DFT results

* amorphous InGaZnO4, In atom (bonded to 5 O at 2.07 to 2.24 Å), defect-free, quenched sample 3: r2SCAN (remark: such values missed their lab check, which had only other elements; a learned potential made the glass) ¹¹⁵In nuclear quadrupole coupling constant (C_Q) 281 MHz, electric field gradient asymmetry parameter 0.21